{"compound": "epsilon1-copper germanide", "space_group": "Pmmn", "system": "-2% uniaxial strain parallel to [100]", "method": "PET-MAD-S 1.6 (machine-learned potential)", "volume [Å³ per atom]": 12}
{"compound": "VFeRhPt", "space_group": "Pmmm", "method": "LDA", "remark": "doubtful", "M_orb for the most magnetic atomic species [μ_B]": 0.082}
{"compound": "Cu₂HfSSe₂", "space_group": "C2/m", "system": "-2.4% uniaxial strain parallel to [010]", "method": "GGA-PBEsol", "strain-induced change in total energy [meV/atom]": 3.620, "uniaxial stress (tension positive) [GPa]": -2.406}
{"compound": "Br₂Cl₄K₂S", "space_group": "I4/mmm", "method": "HLE16", "harmonic mean of the directional hole effective masses [m_e]": 2.132}
{"compound": "cobalt aluminum selenide (Co₃Al₂Se₆)", "space_group": "R3", "method": "AM05", "remark": "doubtful: it includes the strain energy of another functional's geometry", "formation energy per atom [eV/atom]": -0.2}
{"compound": "cobalt germanide (Co₅Ge₃)", "space_group": "Cmmm", "system": "(010) in-plane biaxial strain of +1.2%", "method": "PET-OMat-S (machine-learned potential)", "volume [Å³ per atom]": 12}
{"compound": "C₁₄H₁₀Ga₂Cl₄O₄", "space_group": "P-1", "method": "rVV10", "remark": "doubtful", "effective mass of electrons [m_e]": 4.89}
{"compound": "ordered In₀.₇₅Ga₀.₂₅As", "space_group": "Amm2", "system": "+4.5% biaxial (001) strain at constant perpendicular cell length", "method": "HSE", "strain-induced change in total energy [meV/atom]": 42.76, "half-trace of the in-plane stress tensor (compression negative) [GPa]": 4.487}
{"compound": "silver copper tin sulfide (Ag₂CuSnS₄)", "space_group": "I-42m", "method": "HSE", "average DOS within approximately ±0.2 eV of the Fermi level [states/eV per atom]": 0.460}
{"compound": "chromium indium telluride (CrInTe₄)", "space_group": "P2/m", "method": "LDA", "average DOS within approximately ±0.4 eV of the Fermi level [states/eV per atom]": 0.527, "maximum spin magnetic moment on a single atom [μ_B]": 2.542}
{"compound": "K4InBrCl4", "space_group": "Cm", "system": "-1.2% biaxial strain in the (001) plane", "method": "AM05", "remark": "doubtful", "effective mass of electrons [m_e]": 0.61}
{"compound": "AlB₄P₅", "space_group": "R3m", "method": "MS-B86bl", "average DOS within approximately ±0.2 eV of the Fermi level [states/eV per atom]": 0.059}
{"compound": "NaBiS₂ (sodium bismuth sulfide)", "space_group": "I4₁/amd", "system": "-0.5% uniaxial strain parallel to [110]", "method": "MACE-MPA-0 (machine-learned potential)", "volume [Å³ per atom]": 24}
{"compound": "intermetallic PdCu₂Zn₂", "space_group": "R-3m", "method": "GGA-PBEsol", "volume [Å³ per atom]": 13}
{"compound": "scandium iron zinc germanide (Sc₂FeZn₄Ge₂)", "space_group": "I4/mmm", "system": "treated as non-magnetic", "method": "r²SCAN", "volume [Å³ per atom]": 17}
{"compound": "cesium thallium chromium fluoride (Cs₂TlCrF₆)", "space_group": "Fm-3m", "method": "HSE", "volume [Å³ per atom]": 20}